Q: What does r2SCAN+rVV10 give for Tl3AsSe4 (Pnma)?
A: The electrons per atom (filled shells, Tl 6s) is 1.9, the band centre from the valence band top (filled shells, Tl 6s) is -4.44 eV, the electrons per atom (filled shells, Tl 6p) is 1.0, the electrons per atom (filled shells, As 4s) is 1.5, the band centre from the valence band top (filled shells, As 4s) is -12.48 eV and the electrons per atom (filled shells, As 4p) is 2.9.